{"formula": "monoclinic Sr2GeSe3", "sg": "C2/c, no. 15", "xc": "r2SCAN+rVV10 shifted to the HSE06 gap", "E_onset (direct absorption, α = 1/μm) [eV]": 2.94, "computed offset of the absorption onset above the band gap [eV]": 0.13, "E_onset (direct absorption, α = 10/μm) [eV]": 3.07, "589 nm absorption coefficient due to k-conserving transitions [per μm]": 0.00, "theoretical maximum power conversion efficiency of a 0.5 μm thick solar cell from direct absorption [%]": 5.1}
{"formula": "hexagonal RbAs4O6I", "sg": "P6/mmm, no. 191", "xc": "r2SCAN+rVV10 shifted to the HSE06 gap", "E_onset (direct absorption, α = 1/μm) [eV]": 4.31, "computed offset of the absorption onset above the band gap [eV]": 0.68, "E_onset (direct absorption, α = 10/μm) [eV]": 4.39, "589 nm absorption coefficient due to k-conserving transitions [per μm]": 0.00, "theoretical maximum power conversion efficiency of a 0.5 μm thick solar cell from direct absorption [%]": 0.0}
{"formula": "triclinic CuSnH2F8", "sg": "P-1, no. 2", "xc": "r2SCAN+rVV10 shifted to the HSE06 gap", "E_onset (direct absorption, α = 1/μm) [eV]": 5.23, "computed offset of the absorption onset above the band gap [eV]": 0.11, "E_onset (direct absorption, α = 10/μm) [eV]": 7.85, "589 nm absorption coefficient due to k-conserving transitions [per μm]": 0.00, "theoretical maximum power conversion efficiency of a 0.5 μm thick solar cell from direct absorption [%]": 0.0}
{"formula": "monoclinic Mn3In2F8", "sg": "C2/m, no. 12", "xc": "r2SCAN+U+rVV10 shifted to the HSE06 gap", "E_onset (direct absorption, α = 1/μm) [eV]": 3.99, "computed offset of the absorption onset above the band gap [eV]": 0.27, "E_onset (direct absorption, α = 10/μm) [eV]": 4.13, "589 nm absorption coefficient due to k-conserving transitions [per μm]": 0.00, "theoretical maximum power conversion efficiency of a 0.5 μm thick solar cell from direct absorption [%]": 0.0}
{"formula": "rhombohedral CeInGa2I6", "sg": "R3, no. 146", "xc": "r2SCAN+U shifted to the HSE06 gap", "E_onset (direct absorption, α = 1/μm) [eV]": 3.32, "computed offset of the absorption onset above the band gap [eV]": 0.61, "E_onset (direct absorption, α = 10/μm) [eV]": 4.24, "589 nm absorption coefficient due to k-conserving transitions [per μm]": 0.00, "theoretical maximum power conversion efficiency of a 0.5 μm thick solar cell from direct absorption [%]": 2.5}
{"formula": "orthorhombic BaY2MgO5", "sg": "Immm, no. 71", "xc": "r2SCAN shifted to the HSE06 gap", "E_onset (direct absorption, α = 1/μm) [eV]": 5.09, "computed offset of the absorption onset above the band gap [eV]": 0.61, "E_onset (direct absorption, α = 10/μm) [eV]": 5.77, "589 nm absorption coefficient due to k-conserving transitions [per μm]": 0.00, "theoretical maximum power conversion efficiency of a 0.5 μm thick solar cell from direct absorption [%]": 0.0}
{"formula": "monoclinic C11H18O3", "sg": "P2_1, no. 4", "xc": "r2SCAN+rVV10 shifted to the HSE06 gap", "E_onset (direct absorption, α = 1/μm) [eV]": 6.02, "computed offset of the absorption onset above the band gap [eV]": 0.30, "E_onset (direct absorption, α = 10/μm) [eV]": 6.69, "589 nm absorption coefficient due to k-conserving transitions [per μm]": 0.00, "theoretical maximum power conversion efficiency of a 0.5 μm thick solar cell from direct absorption [%]": 0.0}
{"formula": "CsRb2TlBr4", "sg": "P2/m", "xc": "r2SCAN+rVV10 shifted to the HSE06 gap", "E_onset (direct absorption, α = 1/μm) [eV]": 4.77, "computed offset of the absorption onset above the band gap [eV]": 0.08, "E_onset (direct absorption, α = 10/μm) [eV]": 5.27, "589 nm absorption coefficient due to k-conserving transitions [per μm]": 0.00, "theoretical maximum power conversion efficiency of a 0.5 μm thick solar cell from direct absorption [%]": 0.0}
{"formula": "monoclinic KMo2O2(PO4)(P2O7)", "sg": "C2/c, no. 15", "xc": "r2SCAN+U shifted to the HSE06 gap", "E_onset (direct absorption, α = 1/μm) [eV]": 3.54, "computed offset of the absorption onset above the band gap [eV]": 0.49, "E_onset (direct absorption, α = 10/μm) [eV]": 5.09, "589 nm absorption coefficient due to k-conserving transitions [per μm]": 0.00, "theoretical maximum power conversion efficiency of a 0.5 μm thick solar cell from direct absorption [%]": 1.0}
{"formula": "LaBN2", "sg": "P-1", "xc": "r2SCAN shifted to the HSE06 gap", "E_onset (direct absorption, α = 1/μm) [eV]": 3.49, "computed offset of the absorption onset above the band gap [eV]": 0.24, "E_onset (direct absorption, α = 10/μm) [eV]": 3.85, "589 nm absorption coefficient due to k-conserving transitions [per μm]": 0.00, "theoretical maximum power conversion efficiency of a 0.5 μm thick solar cell from direct absorption [%]": 1.2}
{"formula": "monoclinic Bi6CoO8(SO4)2", "sg": "C2, no. 5", "xc": "r2SCAN+U shifted to the HSE06 gap", "E_onset (direct absorption, α = 1/μm) [eV]": 4.23, "computed offset of the absorption onset above the band gap [eV]": 0.72, "E_onset (direct absorption, α = 10/μm) [eV]": 5.11, "589 nm absorption coefficient due to k-conserving transitions [per μm]": 0.00, "theoretical maximum power conversion efficiency of a 0.5 μm thick solar cell from direct absorption [%]": 0.2}
{"formula": "CaNiP2O7", "sg": "P-1", "xc": "r2SCAN+U shifted to the HSE06 gap", "E_onset (direct absorption, α = 1/μm) [eV]": 5.61, "computed offset of the absorption onset above the band gap [eV]": 0.11, "E_onset (direct absorption, α = 10/μm) [eV]": 6.81, "589 nm absorption coefficient due to k-conserving transitions [per μm]": 0.00, "theoretical maximum power conversion efficiency of a 0.5 μm thick solar cell from direct absorption [%]": 0.0}
{"formula": "orthorhombic CsK2NpO5", "sg": "Immm, no. 71", "xc": "r2SCAN shifted to the HSE06 gap with spin–orbit coupling", "E_onset (direct absorption, α = 1/μm) [eV]": 2.86, "computed offset of the absorption onset above the band gap [eV]": 0.15, "E_onset (direct absorption, α = 10/μm) [eV]": 4.08, "589 nm absorption coefficient due to k-conserving transitions [per μm]": 0.00, "theoretical maximum power conversion efficiency of a 0.5 μm thick solar cell from direct absorption [%]": 5.5}
{"formula": "trigonal PbIBr (lead bromoiodide)", "sg": "P3m1, no. 156", "xc": "r2SCAN+rVV10 shifted to the HSE06 gap", "E_onset (direct absorption, α = 1/μm) [eV]": 3.44, "computed offset of the absorption onset above the band gap [eV]": 0.27, "E_onset (direct absorption, α = 10/μm) [eV]": 3.80, "589 nm absorption coefficient due to k-conserving transitions [per μm]": 0.00, "theoretical maximum power conversion efficiency of a 0.5 μm thick solar cell from direct absorption [%]": 1.8}
{"formula": "Tl3YI6", "sg": "C2", "xc": "r2SCAN+rVV10 shifted to the HSE06 gap", "E_onset (direct absorption, α = 1/μm) [eV]": 3.70, "computed offset of the absorption onset above the band gap [eV]": 0.43, "E_onset (direct absorption, α = 10/μm) [eV]": 3.80, "589 nm absorption coefficient due to k-conserving transitions [per μm]": 0.00, "theoretical maximum power conversion efficiency of a 0.5 μm thick solar cell from direct absorption [%]": 0.7}
{"formula": "rhombohedral CsMnCl3 (caesium manganese chloride)", "sg": "R-3m, no. 166", "xc": "r2SCAN+U+rVV10 shifted to the HSE06 gap", "E_onset (direct absorption, α = 1/μm) [eV]": 5.37, "computed offset of the absorption onset above the band gap [eV]": 0.00, "E_onset (direct absorption, α = 10/μm) [eV]": 5.87, "589 nm absorption coefficient due to k-conserving transitions [per μm]": 0.00, "theoretical maximum power conversion efficiency of a 0.5 μm thick solar cell from direct absorption [%]": 0.0}
{"formula": "monoclinic BaAgTaS4", "sg": "P2_1/m, no. 11", "xc": "r2SCAN+rVV10 shifted to the HSE06 gap", "E_onset (direct absorption, α = 1/μm) [eV]": 3.15, "computed offset of the absorption onset above the band gap [eV]": 0.19, "E_onset (direct absorption, α = 10/μm) [eV]": 3.29, "589 nm absorption coefficient due to k-conserving transitions [per μm]": 0.00, "theoretical maximum power conversion efficiency of a 0.5 μm thick solar cell from direct absorption [%]": 2.9}
{"formula": "trigonal ZnS2O6F2", "sg": "P-3, no. 147", "xc": "r2SCAN+rVV10 shifted to the HSE06 gap", "E_onset (direct absorption, α = 1/μm) [eV]": 8.53, "computed offset of the absorption onset above the band gap [eV]": 1.16, "E_onset (direct absorption, α = 10/μm) [eV]": 9.15, "589 nm absorption coefficient due to k-conserving transitions [per μm]": 0.00, "theoretical maximum power conversion efficiency of a 0.5 μm thick solar cell from direct absorption [%]": 0.0}
{"formula": "orthorhombic KGdTe2O8", "sg": "Cmcm, no. 63", "xc": "r2SCAN shifted to the HSE06 gap", "E_onset (direct absorption, α = 1/μm) [eV]": 4.15, "computed offset of the absorption onset above the band gap [eV]": 0.74, "E_onset (direct absorption, α = 10/μm) [eV]": 4.86, "589 nm absorption coefficient due to k-conserving transitions [per μm]": 0.00, "theoretical maximum power conversion efficiency of a 0.5 μm thick solar cell from direct absorption [%]": 0.0}
{"formula": "rhombohedral MgCdO2", "sg": "R-3m, no. 166", "xc": "r2SCAN shifted to the HSE06 gap", "E_onset (direct absorption, α = 1/μm) [eV]": 3.52, "computed offset of the absorption onset above the band gap [eV]": 0.59, "E_onset (direct absorption, α = 10/μm) [eV]": 4.01, "589 nm absorption coefficient due to k-conserving transitions [per μm]": 0.00, "theoretical maximum power conversion efficiency of a 0.5 μm thick solar cell from direct absorption [%]": 1.0}
{"formula": "Fr2IF", "sg": "P4/nmm", "xc": "r2SCAN shifted to the HSE06 gap with spin–orbit coupling", "E_onset (direct absorption, α = 1/μm) [eV]": 4.39, "computed offset of the absorption onset above the band gap [eV]": 0.08, "E_onset (direct absorption, α = 10/μm) [eV]": 5.42, "589 nm absorption coefficient due to k-conserving transitions [per μm]": 0.00, "theoretical maximum power conversion efficiency of a 0.5 μm thick solar cell from direct absorption [%]": 0.0}
{"formula": "triclinic C4H6N2O7SSr", "sg": "P-1, no. 2", "xc": "r2SCAN+rVV10 shifted to the HSE06 gap", "E_onset (direct absorption, α = 1/μm) [eV]": 4.49, "computed offset of the absorption onset above the band gap [eV]": 0.07, "E_onset (direct absorption, α = 10/μm) [eV]": 4.57, "589 nm absorption coefficient due to k-conserving transitions [per μm]": 0.00, "theoretical maximum power conversion efficiency of a 0.5 μm thick solar cell from direct absorption [%]": 0.0}
{"formula": "CsOsF6", "sg": "R-3", "xc": "r2SCAN shifted to the HSE06 gap", "E_onset (direct absorption, α = 1/μm) [eV]": 3.83, "computed offset of the absorption onset above the band gap [eV]": 0.00, "E_onset (direct absorption, α = 10/μm) [eV]": 6.62, "589 nm absorption coefficient due to k-conserving transitions [per μm]": 0.00, "theoretical maximum power conversion efficiency of a 0.5 μm thick solar cell from direct absorption [%]": 0.1}
{"formula": "orthorhombic CoC2N4H2 (cobalt(II) hydrogencyanamide)", "sg": "Pnnm, no. 58", "xc": "r2SCAN shifted to the HSE06 gap", "E_onset (direct absorption, α = 1/μm) [eV]": 3.76, "computed offset of the absorption onset above the band gap [eV]": 0.43, "E_onset (direct absorption, α = 10/μm) [eV]": 4.34, "589 nm absorption coefficient due to k-conserving transitions [per μm]": 0.00, "theoretical maximum power conversion efficiency of a 0.5 μm thick solar cell from direct absorption [%]": 0.6}